Computed values

According to PBE, GeSiN2O in Cc (+3% biaxial strain in the (001) plane) has a lattice constant a of 9.487 Å, a lattice constant b of 5.855 Å, a lattice constant c of 4.987 Å, a density of 3.471 g/cm³, a mean distance to the nearest neighbour of 1.722 Å and a shortest distance from O to its first shell of neighbours of 1.650 Å. According to r2SCAN, GeSi4C in P3m1 has a lattice constant a of 3.656 Å, a lattice constant c of 9.017 Å, a density of 3.134 g/cm³ and a mean distance to the nearest neighbour of 2.141 Å. According to PBE, ordered PtGe₀.₅Si₀.₅ in Pmma has a lattice constant a of 4.973 Å, a lattice constant b of 4.978 Å, a lattice constant c of 5.051 Å, a density of 13.04 g/cm³ and a mean distance to the nearest neighbour of 2.501 Å. At the PBE level, Zn₂CdS₃ in R3 shows a lattice constant a of 6.857 Å, a lattice constant c of 19.50 Å, a density of 4.258 g/cm³, a mean distance to the nearest neighbour of 2.390 Å, a shortest distance from Zn to its first shell of neighbours of 2.338 Å and a longest distance from Zn to its first shell of neighbours of 2.415 Å. At the PBEsol level, Co₂Fe₂Mn in Fmmm (+0.75% (001) biaxial strain) shows a lattice constant a of 2.778 Å, a lattice constant b of 4.008 Å, a lattice constant c of 19.69 Å, a density of 8.620 g/cm³, a mean distance to the nearest neighbour of 2.407 Å and a shortest distance from Fe to its first shell of neighbours of 2.406 Å. At the PBE+D3(BJ) level, BiSbSeTe2 in C2/m (C2/m order with 56% unlike pairs) shows a lattice constant a of 19.80 Å, a lattice constant b of 4.235 Å, a lattice constant c of 7.347 Å, a density of 7.224 g/cm³, a mean distance to the nearest neighbour of 2.991 Å and a β of the conventional cell of 97.08 °. At the PBE level, a sheet of ordered Sn₀.₅Ge₀.₅Bi₂Te₄ shows a lattice constant a of 4.413 Å, a lattice constant b of 7.663 Å, a mean distance to the nearest neighbour of 3.070 Å, a height between the outermost atoms of 11.22 Å, a shortest distance from Bi to its first shell of neighbours of 3.061 Å and a longest distance from Bi to its first shell of neighbours of 3.345 Å. According to rev-vdW-DF2, ordered In₀.₅Ga₀.₅Se in P3m1 has a lattice constant a of 3.914 Å, a lattice constant c of 32.95 Å, a density of 5.203 g/cm³, a mean distance to the nearest neighbour of 2.566 Å and a shortest distance from Ga to another atom of 2.455 Å. At the PBE+U level, CoPtNaF₆ in P4₂nm shows a lattice constant a of 4.891 Å and a lattice constant c of 10.10 Å. According to PBE, Al₆FeSm₂P₄ in R3̄m has a lattice constant a of 4.081 Å and a lattice constant c of 50.51 Å. At the PBEsol level, Ti₂ZrBa₃O₉ in Cmm2 shows a lattice constant a of 5.697 Å, a lattice constant b of 17.10 Å, a lattice constant c of 4.159 Å, a density of 6.091 g/cm³, a mean distance to the nearest neighbour of 2.111 Å and a shortest distance from Ba to its first shell of neighbours of 2.774 Å. At the PBEsol level, Co₂RuZrSi₄ in Pm (pressure: 8 GPa) shows a lattice constant a of 4.341 Å, a lattice constant b of 3.918 Å, a lattice constant c of 5.975 Å, a density of 6.905 g/cm³, a mean distance to the nearest neighbour of 2.312 Å and a mean distance from the Ru site to its 6 nearest neighbours of 2.522 Å. At the PBE level, ordered Ta₀.₂₅Nb₀.₇₅O₂ in Pmmm (+2% (010) biaxial strain) shows a lattice constant a of 2.974 Å, a lattice constant b of 6.958 Å, a lattice constant c of 7.166 Å, a density of 6.582 g/cm³, a mean distance to the nearest neighbour of 2.052 Å and a shortest distance from O to its first shell of neighbours of 2.020 Å. At the rev-vdW-DF2 level, SbBN₂ in P3̄m1 shows a lattice constant a of 2.861 Å, a lattice constant c of 15.85 Å, a density of 4.745 g/cm³ and a mean distance to the nearest neighbour of 1.843 Å. At the r2SCAN level, MoPAs in Cm (+0.8% uniaxial strain along [100]) shows a lattice constant a of 8.869 Å, a lattice constant b of 3.245 Å, a lattice constant c of 7.629 Å, a density of 7.032 g/cm³, a mean distance to the nearest neighbour of 2.463 Å and a shortest distance from Mo to its first shell of neighbours of 2.482 Å. At the PBEsol level, a sheet of ordered NbW₀.₅Mo₀.₅S₃Se shows a lattice constant a of 6.524 Å, a lattice constant b of 11.30 Å, a mean distance to the nearest neighbour of 2.430 Å, a height between the outermost atoms of 3.270 Å, a shortest distance from S to its first shell of neighbours of 2.398 Å and a longest distance from S to its first shell of neighbours of 2.454 Å. At the LDA level, a sheet of La2TeI2 shows a lattice constant a of 4.411 Å, a mean distance to the nearest neighbour of 3.157 Å and a height between the outermost atoms of 7.546 Å. As measured, CaCN2 (R-3m) has a = 3.67, c = 14.85 Å (CsCl2I type) and a density of 2.29 g/cm³ (trigonal, 293 K). According to PBE, CaCN2 in R-3m has a lattice constant a of 3.722 Å, a lattice constant c of 14.87 Å, a density of 2.237 g/cm³, a mean distance to the nearest neighbour of 1.548 Å, a shortest distance from C to its first shell of neighbours of 1.237 Å and a longest distance from C to its first shell of neighbours of 1.237 Å. According to PBEsol, ordered Ga₀.₅Al₀.₅As₀.₂₅P₀.₇₅ in Fmm2 has a lattice constant a of 7.791 Å, a lattice constant b of 7.794 Å, a lattice constant c of 11.01 Å, a density of 3.589 g/cm³ and a mean distance to the nearest neighbour of 2.373 Å. Experimentally, unstrained NbN (WC type, P-6m2) has a = 2.95, c = 2.772 Å (N-deficient, NbN0.80-NbN0.90). Experimentally, unstrained NbN (fcc, Fm-3m) has a density of 8.4 g/cm³ (298 K). At the PBEsol level, WC-type NbN in P-6m2 (+2.25% biaxial strain in the (0001) plane) shows a lattice constant a of 3.000 Å, a lattice constant c of 2.833 Å, a density of 8.041 g/cm³, a mean distance to the nearest neighbour of 2.237 Å, a shortest distance from Nb to its first shell of neighbours of 2.237 Å and a longest distance from Nb to its first shell of neighbours of 2.237 Å. At the PBE level, ordered CrP₀.₅As₀.₅ in Pmn2₁ (uniaxial strain ∥ [010]: +2%) shows a lattice constant a of 3.115 Å, a lattice constant b of 5.645 Å, a lattice constant c of 6.081 Å, a density of 6.519 g/cm³, a mean distance to the nearest neighbour of 2.346 Å and a shortest distance from P to its first shell of neighbours of 2.304 Å. According to PBE, zinc-blende Sn₀.₅Ge₀.₅ (pressure: 4.5 GPa) has a lattice constant a of 6.049 Å, a density of 5.741 g/cm³, a mean distance to the nearest neighbour of 2.619 Å, a shortest distance from Ge to its first shell of neighbours of 2.619 Å, a longest distance from Ge to its first shell of neighbours of 2.619 Å and a change in volume of -7.857 %. At the PBE level, CuNdLaO₄ in I4mm shows a lattice constant a of 3.985 Å, a lattice constant c of 12.27 Å, a density of 6.997 g/cm³, a mean distance to the nearest neighbour of 2.192 Å, a shortest distance from Cu to its first shell of neighbours of 1.993 Å and a longest distance from Cu to its first shell of neighbours of 1.993 Å. According to PBE, Al₃PAs₂ in I4̄m2 has a lattice constant a of 4.000 Å, a lattice constant c of 16.94 Å, a density of 3.208 g/cm³, a mean distance to the nearest neighbour of 2.438 Å, a shortest distance from As to its first shell of neighbours of 2.467 Å and a longest distance from As to its first shell of neighbours of 2.468 Å.